With DFT (PBEsol), we obtain for orthorhombic AgCuIn4 (Cmme, orthorhombic) an a-axis length of 5.392 Å, a cell parameter along the b axis of 9.441 Å, a cell length c of 9.630 Å, a density ρ of 8.546 g/cm³, an average nearest-neighbor distance ⟨d_NN⟩ of 2.786 Å and a smallest interatomic separation of 2.696 Å.

With DFT (r2SCAN), we obtain for a sheet of Nb3WTe6S2 an average nearest-neighbor distance ⟨d_NN⟩ of 2.588 Å, a distance between the outermost atomic planes of 3.987 Å, an a-axis length of 7.165 Å, a cell parameter along the b axis of 12.40 Å, a mean shortest distance from W to any other atom of 2.376 Å and a mean shortest distance from Nb to any other atom of 2.437 Å.